Computed values

When Pt2Mg3 [P6_3/mmc, No. 194] is calculated with PET-OMAD-S (machine-learned potential), the bulk elastic modulus is 77 GPa.